First-principles data

Formula, Symmetry, Case, Theory, Remark, Result
RhPt2AlGa, Cmmm, 2 + 2 superlattice, PBEsol, "doubtful: the k-mesh, or the interpolation on it, may be too coarse", density of states within about 0.4 eV of the Fermi level 0.288 states/eV per atom
WNi3, P4/mmm, -, LDA (VWN), -, density of states within about 0.4 eV of the Fermi level 1.486 states/eV per atom
TiAuGeSi, P4/nmm, -, MN15-L, -, density of states within about 0.4 eV of the Fermi level 0.452 states/eV per atom
Zr4CoPt, I422, -, MN12-L, -, density of states within about 0.4 eV of the Fermi level 1.206 states/eV per atom
TaMoS3Se, Pmc2_1, -, r2SCAN+rVV10, -, density of states within about 0.4 eV of the Fermi level 0.420 states/eV per atom
CsNiS2, R-3m, -, HSE06, -, density of states within about 0.4 eV of the Fermi level 0.369 states/eV per atom; spin polarisation near the Fermi level 95.18 %; largest spin moment on one atom 1.298 μB
C15 NbCo2, Fd-3m, -, HSE06, -, density of states within about 0.4 eV of the Fermi level 0.842 states/eV per atom
Er2B3C2, Cmmm, -, HSE06, -, density of states within about 0.4 eV of the Fermi level 0.228 states/eV per atom; spin polarisation near the Fermi level 3.03 %; largest spin moment on one atom 3.013 μB
LaYIr2As2, Imm2, 1 + 1 superlattice, MS0, -, density of states within about 0.4 eV of the Fermi level 0.575 states/eV per atom
TiMo, Pmmm, 1 + 1 superlattice, r2SCAN, -, density of states within about 0.4 eV of the Fermi level 1.150 states/eV per atom
ω-Mo, -, -, r2SCAN, -, density of states within about 0.4 eV of the Fermi level 1.122 states/eV per atom
AgAu, Pmma, 3 + 3 superlattice, r2SCAN, "doubtful: the k-mesh, or the interpolation on it, may be too coarse", density of states within about 0.4 eV of the Fermi level 0.256 states/eV per atom